| formula | symmetry | system | functional | remark | result |
|---|---|---|---|---|---|
| CH3CH(CH3)NCHCHNC(CH2)CH3 on the Al-terminated (100) surface of NiAl | - | - | RPBE//rev-vdW-DF2 | the same calculation in rev-vdW-DF2 missed its lab check on binding energies | harmonic ΔG_ads at 200 °C, 10 Pa -1.14 eV; harmonic ΔG_ads at 300 °C, 10 Pa -0.79 eV; harmonic ΔG_ads at 400 °C, 10 Pa -0.44 eV |
| interstitial Ni in amorphous Zn2SiO4 | - | charge state +2, averaged over cells | r2SCAN+rVV10 on r2SCAN geometries | not checked against measurements; a learned potential made the glass | diffusion barrier for 10 Å of travel starting at the global-minimum site 2.41 eV |
| bare Ge(100), with buckled dimers (p(2×2)) | - | F atom (bonded to C; one of 6 alike) of intact adsorbed hexafluoroacetylacetone (enol), coverage 0.78 per nm² | HSE06 ΔSCF on r2SCAN+rVV10 geometries | not checked against measurements | F 1s chemical shift relative to F bonded to C in gas-phase Hhfac, mean over 6 alike atoms -2.30 eV |
| beta-Si3N4 | - | Ge_Si–Ge_Si pair, charge -1, spin 1/2, about C1 symmetry, nucleus: Ge with 4 N at 1.87 to 1.93 Å, part of the defect and with the most spin | r2SCAN on HSE06 geometries | this charge is never the stable one | N↑ − N↓ in the atom's Voronoi cell 0.347 electrons |
| TiSi | #62 | Y_Si | PBEsol on r2SCAN geometries | not checked against measurements | Y impurity formation energy, referenced to bulk Y and bulk Si 4.60 eV |
| wurtzite ZnO | #186 | Au_Zn, total magnetization (μB): 0 for q = +1, 1 for q = 0 | HISS | a lower electronic state was found; one vibration describes it poorly; such barriers missed their lab check, and real ones can be far lower | classical electron capture barrier at charge +1 from the configuration coordinate diagram 0.00 eV; Marcus-theory energy barrier to electron capture, initial charge +1 0.00 eV; classical hole capture barrier at charge 0 from the configuration coordinate diagram 0.00 eV; Marcus barrier height for hole trapping at the defect with charge 0 0.01 eV |
| elementary step CH3CH2OH* → CH2CH2OH* + H* on (CH3)3CN-covered Mo(110) with 2.9 preadsorbed (CH3)3CN per nm² | - | 1.75 nm² surface supercell | RPBE//rev-vdW-DF2 | the clean surface's cell may differ in width | transition-state energy relative to that on the clean surface, both referenced to the gas phase 1.16 eV |
| (Sr, Hf) co-substituted perovskite BaTiO3 (4 Sr on Ba sites and 4 Hf on Ti sites per 8 formula units) | - | one SQS supercell relaxed to zero stress, P1 symmetry, pseudocubic a ≤ b ≤ c | r2SCAN+rVV10 | this method missed its lab check; the cell is polar, so this may be a frozen ferroelectric's response | polar soft-mode frequency ω_SM along a 163 cm^-1; frequency of the soft mode polarized along b 73 cm^-1; wavenumber of the soft transverse optical phonon polarised along c 178 cm^-1; fraction of the a-axis ionic permittivity due to the soft mode 0.10; relative weight of the soft mode in the phonon part of the permittivity (E ∥ b) 0.16; relative contribution of the soft mode to the lattice dielectric constant along c 0.10 |
| La2O3(0001) (hexagonal, hydroxylated, 10.0 OH/nm²) | - | band of the O-H stretch of OH bonded to three La (3 modes per cell) at the reacting site before the step O-H* + HfCl4 → O-HfCl3* + HCl, 1.2 nm² supercell | PBEsol | not checked against measurements; one of several forms of this termination | infrared intensity I_⊥ (per cell, field perpendicular to the surface plane) 25 km/mol |
| a single Mo adatom on Au(111) under 1.5% of biaxial compression | - | - | r2SCAN+rVV10 | this method missed its lab check on metal adatoms; one such structure, met by chance | adsorption energy relative to the gas-phase atom after incorporation into or restructuring of the surface -3.460 eV |
| anion-doped polar o-ZrO2 with 3.12% of the anion sites occupied by N and 1.56% of the O sites vacant as charge compensation | - | epitaxially constrained to the polar phase's -2% biaxially strained (001) plane, in its own most stable orientation, Zr32O61N2 cell | HSE06 on r2SCAN+rVV10 geometries | not checked against measurements | theoretical E_g (counting any defect levels) 4.70 eV |
| reaction IrCp(CO)2* → IrCp(CO)* + CO* on Ir(111) precovered with 3.7 NH per nm² | - | 1.61 nm² surface supercell | optB88-vdW//rev-vdW-DF2 | the same calculation in rev-vdW-DF2 missed its lab check on clean surfaces' barriers; an adsorbate's ring lies on the surface, and has nearly left its metal; the layer has a lower arrangement that the search missed; the search may have missed a lower arrangement of the layer | activation energy from the adsorbed reactant 0.46 eV |
| the reaction Rh(CH2CHCHCH2)(Cp)* → Rh(Cp)* + CH2CHCHCH2* on Rh(211) precovered with 7.3 CO per nm² | - | 1.78 nm² cell | optB88-vdW//rev-vdW-DF2 | the same calculation in rev-vdW-DF2 missed its lab check on clean surfaces' barriers; the saddle has no imaginary mode on a rigid slab; a lower path may have been missed | activation energy from the adsorbed reactant 0.16 eV; E_a,app (from the gas-phase reactant) -3.03 eV |
| bare (10-10) surface of GaN | - | ordered monolayer of the sulfonic acid C6H6O3S (R-SO3H → RSO3* + H*, R = phenyl, H* on a surface anion), areal density 4.06 nm⁻², 2-molecule supercell | rev-vdW-DF2 | not checked against measurements | ΔE_rxn per molecule (vs uncoated surface + gas, negative if favourable) -3.65 eV; area-normalised energy of reaction between the uncoated substrate and the vapour (negative when exothermic) -14.8 eV/nm² |
| SiBrCl2* → SiCl2* + Br* on Si-terminated HfSi(210) (b < c < a) | - | - | rev-vdW-DF2 | - | Si-Br bond length in the transition state (breaking bond) 2.98 Å; magnitude of the imaginary vibrational wavenumber at the saddle point, slab kept rigid 74 cm^-1; net atomic Bader charges summed over the adsorbate in the transition state -0.92 e; ZPE correction to the forward barrier -0.01 eV |
| Ru(0001) slab with an ordered (2×2) overlayer of O adatoms in threefold hcp positions (¼ monolayer) | - | N atom (bonded to 2 C and Si) of intact adsorbed SiH2(NEt2)2, at a coverage of 0.57/nm² | r2SCAN ΔSCF on r2SCAN+rVV10 geometries | not checked against measurements; partly dissociated, with a bond stretched by over 18%; at best metastable, as a reacted form is lower; a bond of the surface opens | core-level N 1s binding-energy shift (relative to N bonded to 2 C and Si in gaseous SiH2(NEt2)2, after adding the adsorbate-free surface's work function) -0.21 eV; initial-state part of the N 1s shift (relative to N bonded to 2 C and Si in gaseous SiH2(NEt2)2, after adding the adsorbate-free surface's work function) 1.92 eV; final-state (screening) part of the N 1s shift (relative to N bonded to 2 C and Si in gaseous SiH2(NEt2)2, after adding the adsorbate-free surface's work function) -2.13 eV |
| the reaction H2* → 2 H* on Si-terminated PtSi(011) (axes b < a < c) precovered with 12.7 Pt per nm² | - | 1.58 nm² cell | RPBE//rev-vdW-DF2 | the surface itself rearranges; the layer rearranges into a lower form than its reference; it may split as it lands; the layer has a lower arrangement that the search missed; counts from the reactant's rearranged layer; the layer is metastable | activation energy from the adsorbed reactant 0.03 eV |
| Si(111), with one OH on each top Si atom | - | reaction O-H* + InMe3 → O-InMe2* + CH4 (first ligand exchange), 1.15 nm² cell | transition-state theory on HSE06-D3(BJ)//r2SCAN+rVV10 | r2SCAN+rVV10 missed its lab check on barriers | log10 of the rate constant (s⁻¹) for reaction from the adsorbed state at 300 °C 7.4; log10 of the rate constant (s⁻¹) for reaction from the adsorbed state at 400 °C 8.1 |
| wurtzite BeO | P63mc | Sr on Be's site, with the pure elements as reservoirs | r2SCAN with HSE06 band edges | not converged with the cell's size; not checked against measurements | defect formation energy at mid-gap 5.66 eV; most stable charge state with the Fermi level at midgap 0.00 e |
| aminated monoclinic HfO2(001), with 3.8 bridging NH2 and 3.8 bridging OH per nm², then modified (added HCl: 5.7 per nm²) | - | recoil ejection of NH4 from the surface, kick along the outward normal to the group NH4 as a whole, which has no covalent bonds to the surface and whose N lies 0.54 Å below the highest atom, 1.06 nm² cell at 0 K | HSE06 on r2SCAN geometries | not checked against measurements; it's an ion on the surface but leaves neutral, so this includes moving an electron | single-point removal energy of neutral NH4 with no geometry optimization 5.66 eV |
| interstitial hydrogen near the GeO2/Ge(110) heterointerface | - | 5.6 Å into the amorphous GeO2 from interface 2, bonded to 1 O at charge +1, bonded to 1 O at charge -1, Fermi level at the VBM of Ge, against H2 molecules | HSE06 | one site in one model; its rebonding leaves an atom further out short of a bond; the H stays a proton, with its electrons on the stack's own atoms; not checked against measurements | formation energy (q = 0) 0.82 eV; formation energy (q = -1) 1.19 eV |
| interstitial Cl in amorphous InGaZnO4 (cooled at 3 K/ps) | - | at a site where it rests at charge -1 as a chloride ion, with Cl bonded to Zn at 2.47 Å, Zn at 2.59 Å, Zn at 2.83 Å, Fermi level at the conduction band minimum, against ½Cl2 | HISS | a learned potential made the glass; not checked against measurements; one site in one model; includes a lasting rearrangement of the glass | defect formation energy, q = -1 -1.26 eV |
| (100)-oriented Si0.5Ge0.5 with a bare surface (tilted dimers, p(2×2) superstructure) | - | surface Ge atom (bonded to 2 Si and Ge, and to Al of the adsorbate; 0.4 Å below the adsorbate-free surface's top heavy atom) beside reacted AlMe2Cl (split into CH3AlCl (on Ge and Si) and CH3 (on Si)), at a coverage of 0.82/nm² | PBEsol ΔSCF on r2SCAN+rVV10 geometries | its lab check passed, but had no case like this; one random arrangement of the alloy; a 3p hole stands in for the 3d one; other products may be lower | Ge 3d5/2 binding energy (referenced to the vacuum level of the adsorbate-free surface, calibrated to one measured line) 34.02 eV; E_B(Ge 3d5/2) − E_B(substrate Ge 3d5/2) 0.09 eV |
| monoclinic ZrO2 | - | Ba_Zr, charge -1, spin 1/2, about C1 symmetry, nucleus: Zr with 7 O at 2.05 to 2.23 Å, 2.19 Å from the atom with the most spin | HSE06 | this charge is never the stable one; the isotropic part lacks core polarization | anisotropic component (A∥ − A_iso)/2 of the ⁹¹Zr hyperfine tensor 0.31 MHz |
| alpha-Al2O3 | #167 | Tc_Al, charge -1, spin 1/2, about C3 symmetry, nucleus: O with 3 Al at 1.81 to 1.98 Å and 1 Tc at 2.10 Å, 2.1 Å from the atom with the most spin, mean of 3 alike | r2SCAN on HSE06 geometries | - | C_Q(¹⁷O) 2.32 MHz; N↑ − N↓ in the atom's Voronoi cell 0.023 electrons |
| amorphous tin zinc oxide (Sn:Zn = 1:2 in atomic ratio) with interstitial hydrogen | - | 154-atom supercell, sample 6, E_F at the CBM, referenced to ½H2 | DD-PBE0 | a learned potential made the glass; the activation energy is too high, to judge by measurements on In-Ga-Zn oxides | combined formation (lowest) and long-range migration energy, E_f + E_b, in the +1 charge state 0.73 eV |
| SiF4* → SiF3* + F* on Cl-precovered, Si-terminated NbSi2(10-12) (5.2 Cl/nm²) | - | 1.53 nm² surface supercell | r2SCAN+rVV10//rev-vdW-DF2 | not checked against measurements | surface reaction energy ΔE, each adsorbate in its own cell -0.17 eV |
| Ta2AlC | #194 | F bound to the Ta vacancy, F coordination: 3 Al + 1 Ta | r2SCAN | rough, from a coarse k-mesh | trace of the relaxation volume tensor 1.8 Å^3 |
| α-cristobalite SiO2(101) slab with 4.9 Si-bound CH3 per nm² of surface | - | Ru atom (in O4Ru; bonded to 4 O) of reacted RuO4 (turned into CH3O4Ru (with CH3 from the slab, on Si)), at a coverage of 0.61/nm² | PBEsol ΔSCF on r2SCAN+rVV10 geometries | its lab check passed, but had no case like this; its calibration, in a metal, may not carry over; other products may be lower; less sure, as electrons probably drifted into a level that the hole pulls down; functionals disagree widely; less sure for a transition metal in a compound | Ru 3d5/2 binding energy (referenced to the vacuum level of the adsorbate-free surface, calibrated to one measured line) 290.40 eV |
| SiH2I2(ads) → SiH2I(ads) + I(ads) on tetragonal WSi2(112) (Si termination, Si precoverage 14.5 nm⁻²) | - | 1.24 nm² surface supercell | optB88-vdW//rev-vdW-DF2 | the same calculation in rev-vdW-DF2 missed its lab check on clean surfaces' barriers; an adsorbed state may be short-lived; the barrier may be far too high, as the path may not begin at the reactant's lowest pose; the search may have missed a lower arrangement of the layer | E_a of the reverse step, with the products adsorbed apart as the reference 1.66 eV |
| non-crystalline In-Zn oxide of metal composition In:Zn = 1:1 | - | Zn atom (bonded to 4 O; 3.51 Å from the defect) at an O vacancy holding one H (charge +1; as H on metal; the missing O was bonded to 1 In and 2 Zn; nearest metals Zn at 1.8 Å, In at 2.1 Å, Zn at 2.4 Å, Zn at 3.4 Å and Zn at 3.5 Å) | r2SCAN | such values missed their lab check; a learned potential made the glass; the structure isn't a minimum in HSE06 | ⁶⁷Zn C_Q 33.3 MHz; electric field gradient asymmetry parameter 0.60 |
| beta-Ga2O3 | - | Be_Ga–Li_i pair, charge +1, spin 1/2, on the Ga site with 4 O at a mean 1.84 Å, about Cs symmetry, nucleus: Ga with 4 O at 1.82 to 1.89 Å, 4.25 Å from the atom with the most spin, mean of 2 alike | PBEsol on HSE06 geometries | the isotropic part lacks core polarization | Fermi contact term for ⁶⁹Ga -11.0 MHz; Ga-69 dipolar hyperfine constant A_dip (A∥ = A_iso + 2A_dip) 1.13 MHz |